First-principles data

* h-boron nitride in P6₃/mmc, Be dopant on a B site neighboring a C dopant on a N site (Be_B–C_N), at the measured lattice, charge +1, spin 1/2, about Cs symmetry, nucleus: B with 3 N at 1.44 to 1.46 Å, 1.46 Å from the atom with the most spin, mean of 2 alike, the lower in isotropic coupling's size of 2 such: r2SCAN on HSE06 geometries (remark: in a test radical the isotropic part was over 25% off the all-electron value) a_iso(¹¹B) -11.7 MHz, dipolar hyperfine coupling T of ¹¹B (A∥ = a_iso + 2T) 2.82 MHz